Simulation summary

With an optimally tuned hybrid (PBE-based), we obtain for SrNdInO4 (I4mm) (remark: 4f levels left out) a theoretical band gap indirectness (E_dir − Eg) from the optimally tuned hybrid of 0.73 eV, a tuned SR EXX fraction of 22.8 % and a Wannier function spread (tuning orbital) of 1.75 Å².
With an optimally tuned hybrid (PBE-based, with a spin-orbit correction), we obtain for B3 magnesium selenide a theoretical band gap indirectness (E_dir − Eg) from the optimally tuned hybrid of 0.00 eV.
Calculations on Ca2La2MgTi3O12 (P1) with an optimally tuned hybrid (PBE-based, with a spin-orbit correction) yield a theoretical band gap indirectness (E_dir − Eg) from the optimally tuned hybrid of 0.00 eV.
Calculations on C6Te2F12 (P21/c) with an optimally tuned hybrid (PBE-based, with a spin-orbit correction) yield a theoretical band gap indirectness (E_dir − Eg) from the optimally tuned hybrid of 0.02 eV.